| Crystal | Space group | System | Theory | Remark | Result |
|---|---|---|---|---|---|
| a-In-Ga-O (cation ratio In:Ga = 3:1) | - | In atom (bonded to 5 O at 2.07 to 2.19 Å), defect-free, quenched sample 7 | DFT (r2SCAN) | such values missed their lab check, which had only other elements; a learned potential made the glass | C_Q (e²qQ/h) of ¹¹⁵In 355 MHz; asymmetry parameter of the nuclear quadrupole interaction 0.07 |
| zinc-blende GeSi | F4̄3m, #216 | Ir-for-Si substitution (Ir_Si), ordered model, charge +1, no free-carrier scattering | HSE06 (partly with r²SCAN force constants) + T-matrix and Boltzmann transport | the same calculation in r2SCAN missed its lab check on dopants that give free carriers; from a small supercell, whose images affect the defect strongly; the real, disordered material conducts heat much less well | phononic thermal conductivity at 300 K with 1 × 10¹⁷ defects per cubic centimeter 131 W m⁻¹ K⁻¹; lattice component of the thermal conductivity at 300 K with 1 × 10¹⁸ defects per cm³ 118 W m⁻¹ K⁻¹; κph (T = 300 K, n_def = 1 × 10¹⁹ cm⁻³) 85.8 W m⁻¹ K⁻¹; phononic thermal conductivity at 300 K with 1 × 10²⁰ defects per cubic centimeter 40.5 W m⁻¹ K⁻¹; lattice thermal conductivity (LTC) with 1 × 10^21 defects/cm^3 at T = 300 K 13.2 W m⁻¹ K⁻¹ |
| bare WO₃(001) slab of the monoclinic polymorph | - | reaction TiCl4 → TiCl3* + Cl* (dissociative adsorption), 1.08 nm² cell | transition-state theory on rev-vdW-DF2//r²SCAN+rVV10 | r2SCAN+rVV10 missed its lab check on barriers | log10[k(400 °C)/s⁻¹], starting from the adsorbed state 9.5 |
| gas-phase dissociative electron attachment e⁻ + TeCl(NEt2) → Te(NEt2) + Cl⁻ | - | - | ωB97M-V//ωB97X-D3(BJ) | not checked against measurements | thermodynamic threshold energy at 0 K -0.85 eV |
| amorphous gallium zinc oxide (Ga:Zn = 1:2 in atomic ratio) with interstitial oxygen | - | - | HSE06 (relaxed in HSE06) | a learned potential made the glass; not checked against measurements; it may sooner change its charge at most sites; a lower hop is often missed | standard deviation over sites of the lowest single-hop barrier (charge 0, the O-O bond passes to another pair of O) 0.33 eV |
| Fe(C₆H₄O₂)₂²⁻ (aq) | - | square planar, quintet, ligand bound by 4 phenolic O; ligand, in any protonation state: catecholate | ωB97M-V/SMD//B3LYP-D4 with no outer waters | - | Wiberg bond order between Fe and the ligand's phenolic O 0.27 |
| reaction Ni(iPr-amd)2(g) + SiH2Cl2(g) → NiSi(s) + 2 CH3CH(CH3)NCHCH3(g) + 2 CH3CN(g) + C2H2(g) + 2 H2(g) + 2 HCl(g) | - | iPr-amd: N,N'-diisopropylacetamidinate | optB88-vdW//rev-vdW-DF2 | this method missed its lab check, putting depositions too far uphill | electronic energy change of the reaction, ΔE 5.92 eV; reaction free energy ΔG(T = 200 °C, pi = 1 bar for each gas) -0.13 eV; reaction free energy ΔG(T = 300 °C, pi = 1 bar for each gas) -1.20 eV; reaction free energy ΔG(T = 400 °C, pi = 1 bar for each gas) -2.28 eV |
| wurtzite zinc(II) oxide | P6_3mc | Tc substituting for Zn, charge +3, spin 1, about C3v symmetry, nucleus: Zn with 4 O at 1.95 to 2.09 Å, 3.45 Å from the atom with the most spin, mean of 3 alike | hybrid DFT (HSE06) | - | CQ(⁶⁷Zn) 17.0 MHz; nuclear quadrupole coupling asymmetry η 0.18; Voronoi spin population of the atom 0.006 electrons; local s-channel spin population (PAW-sphere projection) 0.001 electrons; local p-channel spin population (PAW-sphere projection) 0.002 electrons; atomic d spin population ρd (PAW sphere) 0.002 electrons |